{"formula": "PdNiPt8La2", "sg": "P6/mmm", "case": "+1% biaxial strain in the (10-10) plane", "xc": "DFT (PBEsol)", "volume [Å³ per atom]": 18}
{"formula": "Ca4Bi2O", "sg": "I4/mmm", "case": "+3% biaxial strain in the (100) plane", "xc": "PET-OMat-S (machine-learned potential)", "volume [Å³ per atom]": 28}